First-principles data

OH-terminated amorphous HfO2 (6.7 OH nm⁻²), reaction O-H* + Ru(tmm)(CO)3 → O-Ru(CO)3(tmm·H)* (Ru(tmm)(CO)3 = tricarbonyl(trimethylenemethane)ruthenium) at a full inhibitor layer of acetylacetone (enol) (bound by Hacac + OH* → C5H7O2* + H2O; 3.3 per nm²), less one molecule per cell,, 1.19 nm² cell by optB88-vdW//r²SCAN+rVV10 (remark: not checked against measurements; a higher saddle may lie on the way; an unconfirmed saddle; one patch of a glass that a learned potential made) => ΔE‡ relative to the separated reactants 1.17 eV, activation energy from the adsorbed state 1.83 eV, change in transition-state energy on inhibition, inhibited minus uninhibited, most favourable site on each surface 0.91 eV
clean (111) surface of copper, reaction HfCl4 → HfCl3* + Cl* at a full inhibitor layer of 1-octanethiol (bound by OctSH → C8H17S* + ½ H2; 6.1 per nm²), 1.48 nm² cell by rev-vdW-DF2//r²SCAN+rVV10 (remark: not checked against measurements; from a constrained structure, not a true saddle; the inhibitors move aside, over an unknown barrier) => ΔE‡ relative to the separated reactants 3.30 eV, activation energy from the adsorbed state 3.59 eV, change in transition-state energy on inhibition, inhibited minus uninhibited, most favourable site on each surface 3.94 eV
amorphous SiO2 with 4.1 OH per nm², reaction O-H* + Hf(NMe2)4 → O-Hf(NMe2)3* + HNMe2 (Hf(NMe2)4 = tetrakis(dimethylamido)hafnium) at a full inhibitor layer of trimethoxy(propyl)silane (bound by Si(nPr)(OMe)3 + H* → SiC5H13O2* + CH4O; 2.8 per nm²), 1.45 nm² cell by ωB97M-V//r²SCAN+rVV10 (remark: not checked against measurements; from a constrained structure, not a true saddle; one patch of a glass that a learned potential made; the slab has a lower form) => ΔE‡ relative to the separated reactants 1.04 eV, activation energy from the adsorbed state 1.81 eV
bare Ru(0001), reaction Ru(dmbd)(CO)3 → C9H9O3Ru* + H* (by C-H scission; Ru(dmbd)(CO)3 = tricarbonyl(2,3-dimethylbutadiene)ruthenium) at a full inhibitor layer of ethanol (bound by EtOH → C2H5O* + ½ H2; 5.7 per nm²), 1.57 nm² cell by rev-vdW-DF2//r²SCAN+rVV10 (remark: not checked against measurements; an unconfirmed saddle; the inhibitors move aside, over an unknown barrier) => ΔE‡ relative to the separated reactants 1.70 eV, activation energy from the adsorbed state 2.08 eV, change in transition-state energy on inhibition, inhibited minus uninhibited, most favourable site on each surface 4.88 eV
amorphous Al2O3 with 7.2 OH per nm², reaction O-H* + SiH2Cl2 → O-SiH2Cl* + HCl, 1.11 nm² cell by ωB97M-V//r²SCAN+rVV10 (remark: r2SCAN+rVV10 missed its lab check on barriers; one patch of a glass that a learned potential made; other bonds change too; the saddle covers only part of the step; the slab has a lower form) => ΔE‡ relative to the separated reactants -0.97 eV
porous carbon-doped oxide (SiCOH) with a methyl-to-silicon ratio of 2:3 (Si27C18O45H54 supercell), reaction Si-CH3 + HF → Si-F + CH4 of one molecule with one Si-CH3 bond, mean over 3 typical bonds by r²SCAN+rVV10 (remark: barely checked against measurements; the glass is a bond-switching model; probably about 0.2 eV too low, to judge by coupled cluster on molecules) => energy of the transition state with respect to the separated reactants (free molecule and glass) 1.41 eV, activation energy Ea from the lowest-energy pre-reaction state at the bond 1.83 eV
amorphous SiO2 with one OH group to six Si (modelled as Si36O75H6), reaction Si-OH + H2O → Si-OH + H2O of one molecule with one Si-OH bond, at one 1.61 Å bond picked as typical, with the attacked Si bonded to 4 O, and the leaving O to 1 H and 1 Si at an angle of 127° to the bond by r²SCAN+rVV10 (remark: barely checked against measurements; the glass is a bond-switching model; probably about 0.2 eV too low, to judge by coupled cluster on molecules) => energy of the transition state with respect to the separated reactants (free molecule and glass) 0.93 eV, activation energy Ea from the lowest-energy pre-reaction state at the bond 1.49 eV
bare W(110), reaction Hf(NMe2)4 → C8H23HfN4* + H* (by C-H scission; Hf(NMe2)4 = tetrakis(dimethylamido)hafnium) at a full inhibitor layer of pyridine (bound by pyridine → C5H4N* + ½ H2; 4.7 per nm²), less one molecule per cell,, 1.48 nm² cell by r²SCAN+rVV10 (remark: not checked against measurements; the inhibitors move aside, over an unknown barrier) => ΔE‡ relative to the separated reactants 0.15 eV, activation energy from the adsorbed state 1.30 eV, change in transition-state energy on inhibition, inhibited minus uninhibited, most favourable site on each surface 3.77 eV, energy of the adsorbed products relative to the separated reactants -0.14 eV